When CsInSb4 (C2) (temperature: 300) is calculated with r2SCAN+rVV10, the lattice thermal conductivity along the most conductive direction at 300 K (BTE, r2SCAN) is 1.29 W/(m K), the mean κ_lat at 300 K with no phonon–isotope scattering (r2SCAN phonon BTE) is 0.84 W/(m K), the proportion of heat-carrying phonon scattering due to four-phonon interactions in an r2SCAN BTE calculation at 300 K is 12.0 %, the cutoff MFP giving half of the total lattice thermal conductivity at 300 K by the BTE with the r2SCAN meta-GGA is 17.0 nm, the r2SCAN phonon thermal conductivity in the a direction at 300 K from Boltzmann transport theory is 1.29 W/(m K) and the κ_lat,b (300 K, BTE, r2SCAN) is 0.82 W/(m K).
We ran Boltzmann equation in r2SCAN on CoMnSe₂ (I4̄2d, no. 122) (temperature: 300) (remark: without scattering by spins) and found that its lattice thermal conductivity (κ_xx + κ_yy + κ_zz)/3 at 300 K (r2SCAN, BTE) is 12.33 W/(m K), its κ_lat along the lowest-conductivity axis (T = 300 K, BTE, r²SCAN) is 12.11 W/(m K) and its max/min LTC anisotropy at 300 K (DFT-r2SCAN + BTE) is 1.06.
When L10 MgIn (spin-orbit: if heavy) is calculated with phonons alone in r2SCAN, at 300 K, the ρ_ph(300 K) from r2SCAN with any SOC correction is 5.39 μΩ cm and the electron λ_mfp (300 K, r2SCAN, any SOC correction applied) is 15.9 nm.
When ordered ScGa₀.₅Al₂.₅ (Pmmm, no. 47) is calculated with r²SCAN, the bulk modulus B is 93 GPa.